Computed values

* a-HfO2 with a surface OH coverage of 6.7 per nm², Hf(NO3)4 adsorbed on a full inhibitor layer of acetic acid (bound by AcOH + OH* → C2H3O2* + H2O; 6.7 per nm²), A = 1.19 nm² per cell: optB88-vdW//r²SCAN+rVV10 (remark: not checked against measurements; one patch of a glass that a learned potential made) molecular adsorption energy (negative if bound) -1.81 eV
* amorphous MoO3 with 4.1 OH per nm² (a model of molybdenum's native oxide), carrying the product of Ru(cymene)(chd) → Ru(cymene)* + chd, H2 adsorbed, A = 1.46 nm² per cell: HSE06-D3(BJ)//r²SCAN+rVV10 (remark: not checked against measurements; includes a rearrangement of the surface; one patch of a glass that a learned potential made; the precursor's own reaction is doubtful) molecular adsorption energy (negative if bound) -0.73 eV